Calculated properties

Experimentally, InTe (I4/mcm) has a formation enthalpy of -17.2 kcal/mol (298 K). InTe (P2/m) was studied in r2SCAN+rVV10, where its E_f equals -0.43 eV atom⁻¹.
tetragonal NiZnSi (P4/nmm, tetragonal) was studied in r²SCAN, where its E_f equals -0.23 eV atom⁻¹.